[HSE06-D3(BJ)//r2SCAN+rVV10] α-cristobalite SiO2(101) surface with 4.9 single silanol groups/nm², reaction O-SiH3* + NH2 → O-SiH2* + NH3 (hydrogen abstraction by a radical; following O-H* + SiH3(NiPr2) → O-SiH3* + HNiPr2; the grafted Si is bonded to one O of the surface), 1.63 nm² cell (remark: not checked against measurements; depends by tenths of an eV on whether the radical is hydrogen-bonded; depends on whether the radical takes a hydrogen bond): E_act (adsorbed reactants → TS) = 0.22 eV, energy of the transition state with respect to the infinitely separated reactants = -0.25 eV, ΔE‡_rev (adsorbed products → TS) = 1.16 eV, overall barrier height including desorption, max(Ej − Ei) over all states i and later states j = 0.58 eV